First-principles data

[r²SCAN+rVV10] charge-compensated Sc-doped tetragonal HfO2 (P42/nmc) with Sc on 6.25% of cation sites and vacancies on 1.56% of O sites, -1% biaxial strain relative to the polar phase's (111) plane, lowest-energy orientation for this phase, one Hf30Sc2O63 SQS cell (remark: this method missed its lab check; the tetragonal cell is distorted, and is tetragonal only on average): energy above the polar Pca2_1 film = 41.4 meV per formula unit
[optB88-vdW//rev-vdW-DF2] CCCH(O)O* → CCCHO* + O* on Ir(100) (remark: the same calculation in rev-vdW-DF2 missed its lab check): E_a from the adsorbed reactant = 0.15 eV
[r²SCAN with a full core hole] a-In-Ga-O (cation ratio In:Ga = 2:1), O atom (neighbours Ga at 1.81 Å (which has 4 O), Ga at 1.90 Å (4 O), In at 2.13 Å (6 O); 3.4 Å from the defect) at an O vacancy (charge 0; the missing O was bonded to 1 In and 2 Ga; nearest metals In at 1.5 Å, Ga at 1.9 Å, In at 3.2 Å, Ga at 3.2 Å and Ga at 3.4 Å), spectrum broadened by 1 eV, photon energies calibrated using the experimental ZnO peak (remark: such values missed their lab check; a learned potential made the glass; includes a lasting rearrangement of the glass): rising-edge energy at 0.25 Mb in the O K-edge absorption spectrum = 532.77 eV, O K-edge XAS intensity-weighted average energy (IWAE, 528–548 eV) = 538.65 eV, O K-edge XAS peak position (1st of 2 peaks) = 534.7 eV, O K-edge photoabsorption peak location (no. 2 of 2) = 537.0 eV
[PBE0-D3(BJ)/SMD//B3LYP-D4 with no outer waters] aqueous conversion of [Ti(C6H4O2)(OH)(H2O)4]⁺ (pentagonal bipyramidal, singlet, ligand bound by 2 phenolic O) to [Ti(C6H5O2)(OH)2(H2O)3]⁺ (octahedral, singlet, ligand bound by 1 phenolic O, protonated at phenolic O), balanced by liquid water; ligand, in any protonation state: catecholate (remark: not checked against measurements): ΔG⦵ at 25 °C = -12.7 kJ/mol
[RPBE//r²SCAN+rVV10] InP(110) surface carrying 10.9 adsorbed iodine atoms per nm², with no adsorbates beforehand, reaction 1/2 I2(g) → I(surface), lateral cell area of 1.47 nm² (remark: r2SCAN+rVV10 missed its lab check on metals; a rebuilt layer, which a real surface needn't reach): mean ΔE_rxn from zero up to this coverage = -0.48 eV, average reaction energy from 8.2 per nm² to this coverage = 0.15 eV
[r²SCAN+rVV10//rev-vdW-DF2] surface reaction between WBr5* and AlH2* giving WBr4* and AlH2Br* on tungsten (110) (remark: this method puts whole depositions too far uphill): reaction energy relative to isolated adsorbed species, without coadsorbate interactions = -1.05 eV
[harmonic transition-state theory on RPBE//rev-vdW-DF2] (CH3)2NNH2* → CH3N(CH2)NH2* + H* on Ru(0001) precovered with 2.9 PF3/nm², simulation cell of 1.02 nm² in the surface plane (remark: any barrier to entering the layer is left out; may be too fast, as any rise to the separated fragments isn't counted): log10 of the probability of reaction per impinging gas molecule at 300 °C, provided the layer does not block it = -7.6
[DD-PBE0 on HSE06 geometries] 3C-carborundum (F-43m), Co on the Si site (Co(Si)), 3C polytype, charge -1, spin 2, about D2d symmetry, nucleus: Si with 4 C at 1.85 to 1.90 Å, 3.07 Å from the atom with the most spin, mean of 4 alike (remark: the isotropic part lacks core polarization): isotropic ²⁹Si hyperfine parameter A_iso = -5.20 MHz, anisotropic ²⁹Si hyperfine constant b (A∥ = a + 2b) = -0.75 MHz
[RPBE on r²SCAN geometries] Mo3Al (Pm-3n), Re on the Mo site (Re(Mo)), element-rich limits at μ_i = μ_i(pure element) or where a vacancy formation energy reaches zero, other compounds neglected (remark: not checked against measurements): solution energy of Re under Mo-rich conditions, relative to bulk Re = 0.08 eV, solution energy of Re under Al-rich conditions, relative to bulk Re = -0.23 eV
[PBEsol ΔSCF on r²SCAN+rVV10 geometries] bare (110)-oriented surface of rutile-structured SnO2, O atom (in C2H3O2; bonded to C, and to Sn of the surface; one of 2 alike) of reacted acetic acid (split into C2H3O2 (on Sn) and H (on O)), adsorbed at a surface density of 0.78 × 10¹⁴ per cm² (remark: its lab check passed, but had no case like this; other products may be lower): O 1s binding energy (referenced to the vacuum level of the adsorbate-free surface, calibrated to one measured line) = 538.47 eV, O 1s binding energy shift relative to the substrate peak = 1.64 eV
[ωB97M-V/C-PCM//B3LYP-D4] cleavage by aqueous HF of the Ti–N bond in a Ti(OH)3-NHTi(OH)3 cluster modeling the oxidized surface of titanium nitride, extra explicit waters: 3, etchant: 1 M, path: new group binds to the metal first (remark: this method missed its lab check; rough, as its top isn't a saddle; the metal has fewer neighbors than in many solids, so may react far more easily than its film; the metal may hold too few waters; ωB97M-V's barriers on metals are below measured ones; forms with a further bridge, which can be much lower, were left out): maximum Gibbs energy rise from the reactants or any minimum to a later transition state at 25 °C = 23.3 kJ/mol, base-10 logarithm of the per-bond Eyring rate in s⁻¹ at 25 °C and an etchant concentration of 1 mol L⁻¹ = 8.7
[r²SCAN ΔSCF on r²SCAN+rVV10 geometries] fluorinated (001)-oriented m-HfO2 slab with 7.6 bridge-bonded F atoms per nm², surface Hf atom (bonded to 4 O and 2 F, and to O of the adsorbate; 1.1 Å below the adsorbate-free surface's top heavy atom) beside intact adsorbed O3, adsorbed at a surface density of 0.95 × 10¹⁴ per cm² (remark: its lab check passed, but had no case like this; one of several forms of this termination; the surface is metastable, as it has a lower form; less sure for a transition metal in a compound): Hf 4f7/2 binding energy shift relative to the substrate peak = 0.16 eV, Hf 4f7/2 initial-state shift vs. the substrate line = -0.11 eV, screening component of the substrate-referenced hafnium 4f7/2 binding-energy shift = 0.27 eV
[r²SCAN+rVV10] Ge(100)-(2×1), with one OH and one H on each dimer, and every OH on the same side of the row, N atom (in C8H25HfN4; bonded to H, 2 C and Hf) of reacted Hf(NMe2)4 (turned into C8H26HfN4O (with H2O from the slab, on Ge and O)), coverage 0.78 per nm² (remark: other products may be lower): bond distance R(N–H) = 1.02 Å, bond distance R(N–C) = 1.47 Å, bond distance R(N–Hf) = 2.39 Å, height relative to the topmost heavy atom of the surface before adsorption = 2.0 Å
[HSE06] zirconium(IV) silicate (I41/amd), La–F complex (La(Zr)–F(O)), ground-state structure at each charge state q (remark: not checked against measurements): formation energy change ΔE_form of the defect in charge state 0 for a -1.5% hydrostatic change in cell volume = 362 meV, formation energy change ΔE_form of the defect in charge state 0 for a +1.5% hydrostatic change in cell volume = -353 meV, formation enthalpy change of the defect in charge state 0 with -2% equibiaxial strain in the (001) plane = 620 meV, formation enthalpy change of the defect in charge state 0 with +2% equibiaxial strain in the (001) plane = -528 meV, formation enthalpy change of the defect in charge state 0 with uniaxial loading along [100] to -1% strain, preferred orientation = 129 meV, formation enthalpy change of the defect in charge state 0 with uniaxial loading along [100] to +1% strain, preferred orientation = -146 meV
[r²SCAN+rVV10] (001)-oriented SrRuO3/P4mm-PbTiO3/SrRuO3 heterostructure with RuO2-terminated electrodes under short-circuit boundary conditions, 17 cation planes, terminated by PbO, cubic perovskite SrRuO3 electrode lattice-matched to the film by strain, abrupt single-domain supercell, the film's outermost cations at the top interface exchanged entirely for La, polarized away from that La-substituted interface, plane 1 at it (remark: not checked against measurements): out-of-plane polar cation–anion displacement in cation layer 13 = 0.38 Å, out-of-plane polar cation–anion displacement in cation layer 14 = 0.29 Å, out-of-plane polar cation–anion displacement in cation layer 15 = 0.38 Å, out-of-plane polar cation–anion displacement in cation layer 16 = 0.28 Å, out-of-plane polar cation–anion displacement in cation layer 17 = 0.37 Å
[transition-state theory on r²SCAN+rVV10] a single Nb adatom on Ag(100) (remark: this method missed its lab check on barriers): hopping rate per path in the easiest direction at 25 °C = 410 s⁻¹, hopping rate per path in the easiest direction at 100 °C = 38000 s⁻¹, hopping rate per path in the easiest direction at 250 °C = 6.9e+06 s⁻¹, hopping rate per path in the easiest direction at 400 °C = 1.2e+08 s⁻¹
[RPBE ΔSCF on r²SCAN+rVV10 geometries] pristine (001) facet of C54-type TiSi2, O atom (in C6MoO5; bonded to C, and to Ti of the surface) of reacted Mo(CO)6 (split into C6MoO5 (on Si and Ti) and O (on Si and Ti)), adsorbed at a surface density of 0.64 × 10¹⁴ per cm² (remark: its lab check passed, but had no case like this; the thin slab distorts; the surface is metastable, as it has a lower form; other products may be lower): O 1s core-level binding energy relative to E_F (calibrated against one experimental peak) = 533.02 eV
[TASK on r²SCAN geometries] R3m-phase InGaZnO4 doped on the Ga site at Pb/(Pb + Ga) = 25 at.% (3.1×10²¹ Pb atoms/cm³), crystalline, Ga and Zn in distinct layers, ordered neutral dopants, lattice constants fixed at pristine r2SCAN values, SOC neglected (remark: not checked against measurements; its carriers are neither clearly free nor bound): magnetic moment per impurity atom = 0.74 Bohr magnetons, on-site magnetic moment of lead = 0.25 Bohr magnetons, local magnetic moment on the neighbors of Pb = 0.45 Bohr magnetons
[ωB97X-D3(BJ)] ligand-exchange intermediate for RhF6(g) + SiCl4(g) → RhClF5(g) + SiCl3F(g), quartet, whose only reacting bonds are the old Rh-F and the new Si-F: S_rel (298 K, 1 bar, separated reactants as zero) = -102.6 J/(mol K), q_Hirshfeld (first reactant fragment) = -0.28 e, summed atomic spin populations Σρ_spin of the reactant 1 fragment = 2.03
[r²SCAN ΔSCF on r²SCAN+rVV10 geometries] hydroxylated monoclinic ZrO2(-111), with 4.5 bridging OH per nm², C atom (in C11H24HfN3; bonded to 3 H and N; one of 6 alike) of reacted HfCp(NMe2)3 (turned into C11H24HfN3 (with H from the slab, on O)), coverage 0.75 per nm² (remark: not checked against measurements; other products may be lower): BE(C 1s) − BE(C 1s of C bound to 3 H and one N in gas-phase HfCp(NMe2)3) = -0.70 eV, initial-state C 1s binding-energy shift vs. C bound to 3 H and N in gas-phase CpHf(NMe2)3 = 0.50 eV
[r2SCAN] amorphous oxide with a metal composition of In:Ga:Zn = 5:1:3, O atom (bonded to 2 In and 2 Zn; 3.16 Å from the defect) at interstitial H (charge -1; as a hydroxyl; nearest metals In at 2.3 Å, Zn at 2.5 Å, In at 2.5 Å, In at 2.7 Å and Zn at 3.0 Å) (remark: not checked against measurements; a learned potential made the glass; metals trap two of the electrons, and in HSE06 such forms are almost never as stable as charge +1; includes a lasting rearrangement of the glass; without the cell's charged background, about 0.2 eV higher per unit of positive charge; with the core hole its sign may differ): O 1s binding energy shift without final-state effects, relative to the O average in the defect-free film = 0.22 eV, O 1s binding energy shift in the initial-state approximation, relative to the same atom without the defect = 0.14 eV
[r²SCAN with semicore states] amorphous oxide with a metal composition of In:Ga:Zn = 1:2:1, O atom (bonded to 3 Ga at 1.86 to 1.92 Å), undefected host, quenched structure no. 8 (remark: such values missed their lab check; a learned potential made the glass): nuclear quadrupole coupling constant C_Q of ¹⁷O = 4.47 MHz
[rev-vdW-DF2] pristine Rh(111), band of the antisymmetric C-H stretch of CH3 bonded to C (the 3rd highest in wavenumber of 3 such; one mode per cell) at the reacting site after the step ZnEt2 → ZnEt* + Et*, lateral cell size 1.0 nm² (remark: not checked against measurements; the product may have lower forms): IR intensity per cell from the dynamic dipole normal to the surface = 0.0 km/mol
[PBEsol on HSE06 geometries] diamond cubic Si (Fd-3m), Bi on Si's site, charge 0, spin 1/2, about Td symmetry, nucleus: Si with 4 Si at 2.36 Å, 6.67 Å from the atom with the most spin, mean of 4 alike (remark: the cell is far too small for this state): spin-up minus spin-down electron count in the atom's Voronoi cell = 0.004 electrons